Simulation summary

## CH₂NH on Mo(321)
rev-vdW-DF2 results
remark: this method missed its lab check on binding energies
harmonic ΔG_ads at 200 °C, 10 Pa: -1.39 eV
harmonic ΔG_ads at 300 °C, 10 Pa: -1.12 eV
harmonic ΔG_ads at 400 °C, 10 Pa: -0.86 eV

## C₂H₂ on Ru(0001)
RPBE//rev-vdW-DF2 results
remark: the same calculation in rev-vdW-DF2 missed its lab check on binding energies
harmonic ΔG_ads at 200 °C, 10 Pa: -1.21 eV
harmonic ΔG_ads at 300 °C, 10 Pa: -0.95 eV
harmonic ΔG_ads at 400 °C, 10 Pa: -0.70 eV